Computed values

## monoclinic CsCaMnCl₆ [C2], oxygen replacing chlorine (site 1 of 3), 1 in 18
r2SCAN results
substitution energy E_sub: 0.57 eV

## CaAl2SiO6 [Cc], Cd substituting for Al (4-fold site), 1 in 8
PBEsol results
substitution energy E_sub: 8.01 eV

## orthorhombic silver(III) oxide [Fdd2], hafnium replacing silver, 1 in 12
optB88-vdW results
remark: doubtful: it includes the strain energy of another functional's geometry
substitution energy E_sub: -10.35 eV

## orthorhombic La₇Ni₁₆ [Fmm2], palladium replacing nickel (6-fold site), 1 in 32
HSE06 results
substitution energy E_sub: -0.96 eV

## orthorhombic TaPd₂ [Immm], silicon replacing palladium, 1 in 18
r2SCAN+D3(BJ)-ATM results
substitution energy E_sub: 0.21 eV

## tetragonal Zr₅Te₄ [I4/m], nitrogen replacing tellurium, 1 in 12
r2SCAN results
substitution energy E_sub: 0.58 eV

## α-tungsten trioxide [P4/ncc], palladium replacing tungsten, 1 in 8
AM05 results
remark: doubtful: it includes the strain energy of another functional's geometry
substitution energy E_sub: 10.57 eV

## tetragonal RbMgBi [P4/nmm], tellurium replacing bismuth, 1 in 8
PBEsol+D3 results
remark: doubtful: it includes the strain energy of another functional's geometry
substitution energy E_sub: -0.26 eV

## Ni2Si3 [P63/mmc], Co substituting for Ni, 1 in 12
r2SCAN results
substitution energy E_sub: 0.13 eV

## tetragonal Cu₃BiSe₄ [I-42m], tin replacing bismuth, 1 in 4
HSE06 results
substitution energy E_sub: -1.03 eV

## β-SeO2 [Pmc21], Cr substituting for Se (site 2 of 2), 1 in 8
r2SCAN results
remark: doubtful: it includes the strain energy of another functional's geometry
substitution energy E_sub: -2.77 eV

## tetragonal WPt₁₂Al₃ [P4/mmm], lead replacing aluminum (site 1 of 2), 1 in 6
r2SCAN results
substitution energy E_sub: 2.83 eV

## monoclinic Mg₂CdZn₃S₆ [Cm], chlorine replacing sulfur (next to 2 Cd and 2 Zn), 1 in 12
HSE06 results
substitution energy E_sub: 1.70 eV

## GeS2 [I-42d], W substituting for Ge, 1 in 10
HSE06 results
remark: doubtful: it includes the strain energy of another functional's geometry
substitution energy E_sub: 1.08 eV

## tetragonal Zr₂PdS₄ [I4₁/amd], boron replacing sulfur, 1 in 16
SOGGA results
remark: doubtful: it includes the strain energy of another functional's geometry
substitution energy E_sub: 4.39 eV

## orthorhombic AuSnInSe₃ [Cmcm], bismuth replacing tin, 1 in 6
r2SCAN+rVV10 results
remark: doubtful: it includes the strain energy of another functional's geometry
substitution energy E_sub: 0.83 eV

## rhombohedral Li₂TiTeO₆ [R3], cadmium replacing lithium (3-fold site), 1 in 8
r2SCAN+rVV10 results
substitution energy E_sub: 3.16 eV

## orthorhombic Ag₃PSe₄ [Pmn2₁], germanium replacing silver (site 2 of 2), 1 in 12
MACE-MPA-0 (machine-learned potential) results
substitution energy E_sub: 0.42 eV

## tetragonal BaYB₁₂ [P4/mmm], oxygen replacing boron (site 1 of 3), 1 in 24
SevenNet-l3i5 (machine-learned potential) results
substitution energy E_sub: -0.57 eV

## Ga3As2Sb [P31m], Ge substituting for As (site 2 of 2), 1 in 12
PBEsol+D3(BJ) results
remark: doubtful: it includes the strain energy of another functional's geometry
substitution energy E_sub: 0.79 eV

## B1 yttrium nitride, magnesium replacing yttrium, 1 in 16
MS-B86bl results
remark: doubtful: it includes the strain energy of another functional's geometry
substitution energy E_sub: 3.56 eV

## ScNi2P2 [P-3m1], Ta substituting for Sc, 1 in 6
optPBE-vdW results
remark: doubtful: it includes the strain energy of another functional's geometry
substitution energy E_sub: 1.52 eV

## 5H-CaAlSi [P-6m2], As substituting for Si (site 3 of 3), 1 in 20
PBEsol results
remark: doubtful
substitution energy E_sub: -0.50 eV

## monoclinic Sb₂AsS₂ [C2/m], platinum replacing antimony (3-fold site), 1 in 12
r2SCAN+D3(BJ) results
substitution energy E_sub: 1.03 eV

## tetragonal ZrAuGa₂ [P4/mmm], aluminum replacing gallium, 1 in 16
PET-OMAD-S (machine-learned potential) results
substitution energy E_sub: -0.07 eV

## trigonal In₃Al₃NP₅ [P3m1], gallium replacing aluminum (site 1 of 3), 1 in 9
PET-OMat-S (machine-learned potential) results
substitution energy E_sub: 0.43 eV

## rhombohedral Ti₅C₃P₂ [R-3m], boron replacing carbon (site 1 of 2), 1 in 12
PBEsol results
substitution energy E_sub: 0.98 eV

## monoclinic B₅N₃As₂ [Cm], antimony replacing arsenic (site 1 of 2), 1 in 6
PBEsol results
substitution energy E_sub: 2.97 eV

## tetragonal Sc₂ZnGa [P4/mmm], silicon replacing gallium, 1 in 8
PBEsol results
substitution energy E_sub: -0.14 eV

## tetragonal MoSn₂ [I4/mcm], cadmium replacing tin, 1 in 16
PBEsol results
substitution energy E_sub: 1.03 eV

## B11 TiAg [P4/nmm], Sc substituting for Ti, 1 in 16
r2SCAN results
substitution energy E_sub: 0.10 eV

## C38-type manganese aluminum germanide, copper replacing manganese, 1 in 8
TM results
remark: doubtful: it includes the strain energy of another functional's geometry
substitution energy E_sub: 1.06 eV